Simulation summary

r2SCAN run on TiPd7 (space group I4/mmm, no. 139), +1.2% isotropic strain within the (100) plane finished: density of states within about 0.2 eV of the Fermi energy = 0.772 states/eV per atom, E(ε) − E(0) = 1.974 meV/atom, average in-plane stress (tensile positive) = 1.971 GPa
PBEsol run on NbGa (space group Cmcm), -1% biaxial strain in the (010) plane (remark: doubtful: the average over energy may be far from the value at the Fermi level itself, and can even change the other way) finished: density of states within about 0.2 eV of the Fermi energy = 0.262 states/eV per atom
vdW-DF3-opt2 run on Hf2B (space group R-3m, no. 166) finished: density of states within about 0.2 eV of the Fermi energy = 0.534 states/eV per atom
r²SCAN+SOC run on SrAuSb (space group P-6m2), -0.8% uniaxial strain along [11-20] finished: density of states within about 0.2 eV of the Fermi energy = 0.134 states/eV per atom
LDA run on Hf2CO (space group I41/amd) finished: density of states within about 0.2 eV of the Fermi energy = 0.281 states/eV per atom
WC run on HfTaV2Ge2 (space group P4mm, no. 99) finished: density of states within about 0.2 eV of the Fermi energy = 0.411 states/eV per atom
PBEsol run on Ta2V2C3 (space group R3m, no. 160) finished: density of states within about 0.2 eV of the Fermi energy = 0.529 states/eV per atom, modulus of rigidity (Hill average) = 114.8 GPa, Hill Young's modulus EH = 302.9 GPa, single-crystal elastic constant C11 = 506.5 GPa, single-crystal elastic constant C12 = 174.9 GPa, single-crystal elastic constant C13 = 168.7 GPa
PBEsol run on LaYCo2Ge2Si4 (space group Amm2, no. 38) finished: density of states within about 0.2 eV of the Fermi energy = 0.327 states/eV per atom, modulus of rigidity (Hill average) = 70.45 GPa, Hill Young's modulus EH = 177.4 GPa, Hill-averaged Poisson ratio = 0.259, speed of sound (longitudinal, polycrystalline) = 5.954 km s⁻¹, polycrystalline transverse sound velocity = 3.394 km s⁻¹
LDA run on Pd2B (space group P63/mmc, no. 194) finished: density of states within about 0.2 eV of the Fermi energy = 0.550 states/eV per atom
HSE06 run on Sc3Rh2 (space group P-3m1), on the lattice of Sc3Pt2 finished: density of states within about 0.2 eV of the Fermi energy = 0.630 states/eV per atom
WC run on In2CuAg (space group Pm) finished: density of states within about 0.2 eV of the Fermi energy = 0.340 states/eV per atom
r²SCAN+SOC run on ZrTa3Al2 (space group Fmm2), on the lattice of ZrTa3Ga2 finished: density of states within about 0.2 eV of the Fermi energy = 0.449 states/eV per atom
LDA run on ordered Si0.5Sn0.5 (space group Cm, no. 8), 3 GPa finished: density of states within about 0.2 eV of the Fermi energy = 0.047 states/eV per atom
LDA run on Ta4Ti2C3 (space group P31m, no. 157) finished: density of states within about 0.2 eV of the Fermi energy = 0.824 states/eV per atom
BLYP run on TiZn3 (space group P63/mmc, no. 194), lattice parameters set to ZrZn3 values finished: density of states within about 0.2 eV of the Fermi energy = 0.607 states/eV per atom
HSEsol run on WRu2Cu (space group Fm-3m, no. 225) finished: density of states within about 0.2 eV of the Fermi energy = 0.763 states/eV per atom, average Fermi velocity = 3.922 10⁵ m/s
PBEsol run on Mg6Ir2Cu (space group P-3m1) finished: density of states within about 0.2 eV of the Fermi energy = 0.422 states/eV per atom, modulus of rigidity (Hill average) = 29.43 GPa, Hill Young's modulus EH = 79.36 GPa, single-crystal elastic constant C11 = 164.1 GPa, single-crystal elastic constant C12 = 67.45 GPa, single-crystal elastic constant C13 = 38.98 GPa
PBEsol run on CdBiP (space group C2, no. 5), lattice parameters set to CdSbP values finished: density of states within about 0.2 eV of the Fermi energy = 0.062 states/eV per atom
HSE06 run on VWS2Se2 (space group Cm, no. 8), lattice parameters set to MoWS2Se2 values finished: density of states within about 0.2 eV of the Fermi energy = 0.340 states/eV per atom
HSE12 run on NbAl (space group Cmmm) finished: density of states within about 0.2 eV of the Fermi energy = 0.300 states/eV per atom, average Fermi velocity = 7.036 10⁵ m/s
MS-B86bl run on BaAu2 (space group P6/mmm, no. 191) finished: density of states within about 0.2 eV of the Fermi energy = 0.352 states/eV per atom
optPBE-vdW run on ZnY3N (space group Pmmm, no. 47), lattice parameters set to MgY3N values finished: density of states within about 0.2 eV of the Fermi energy = 0.791 states/eV per atom
r²SCAN+SOC run on YTaN2 (space group P63/mmc), on the lattice of ScTaN2 finished: density of states within about 0.2 eV of the Fermi energy = 0.025 states/eV per atom
r2SCAN run on MgSc2Pd3 (space group P4/mmm, no. 123), uniaxially strained by +2.4% along [110] (remark: doubtful) finished: density of states within about 0.2 eV of the Fermi energy = 0.465 states/eV per atom